ZnGa2ZrN4 [R3m] by a calculation of effective masses (r2SCAN on HSE06's structure, without spin-orbit coupling) → hole effective mass in the lightest direction 0.53 m0, maximum eigenvalue of the hole effective-mass tensor 2.08 m0, density of states effective mass of holes m_dh 1.54 m0, splitting between the top two valence bands at the VBM 0.00 eV, minimum energy spacing between the highest and second-highest valence bands near the band edge 0.00 eV
PbAsO₃Cl [P3̄] by a calculation of effective masses (r2SCAN on HSE06+D3's structure, without spin-orbit coupling) → hole effective mass in the lightest direction 0.71 m0, maximum eigenvalue of the hole effective-mass tensor 1.08 m0, splitting between the top two valence bands at the VBM 0.87 eV, closest approach in energy of the next band to the lowest conduction band in the vicinity of the CBM 1.56 eV, minimum energy spacing between the highest and second-highest valence bands near the band edge 0.57 eV
Be₂Zn₃Te₅ [C2] by a calculation of effective masses (r2SCAN on HSE06's structure, without spin-orbit coupling) → hole effective mass in the lightest direction 0.49 m0, maximum eigenvalue of the hole effective-mass tensor 0.58 m0, density of states effective mass of holes m_dh 1.15 m0, splitting between the top two valence bands at the VBM 0.02 eV, minimum energy spacing between the highest and second-highest valence bands near the band edge 0.00 eV
PbSbO₃Cl [R3̄] by a calculation of effective masses (r2SCAN on HSE06+D3's structure, without spin-orbit coupling) → hole effective mass in the lightest direction 4.13 m0, maximum eigenvalue of the hole effective-mass tensor 5.03 m0, splitting between the top two valence bands at the VBM 0.69 eV, closest approach in energy of the next band to the lowest conduction band in the vicinity of the CBM 1.17 eV, minimum energy spacing between the highest and second-highest valence bands near the band edge 0.29 eV